Simulation summary

Q: What does r²SCAN give for C$_{i}$ in orthorhombic rhodium silicide (Pnma) (additional low-energy C_i geometry, neighbors Si ×3 and Rh ×2, nearest perfect-crystal Rh site 1.43 Å away)?
A: The nearest C–Si separation is 1.85 Å and the nearest C–Rh separation is 1.91 Å.